Computed values

## Cl8MnNp2 in C2/m
r²SCAN+U+rVV10 results
field gradient Vzz (Mn): 2.17 ×10²¹ V/m²
field gradient's asymmetry (Mn): 0.22
quadrupole coupling size (Mn): 17.4 MHz
highest NQR line (Mn): 5.16 MHz

## O11PuTa4 in P6322
r²SCAN+U results
states at the Fermi level: 0.27 per eV per atom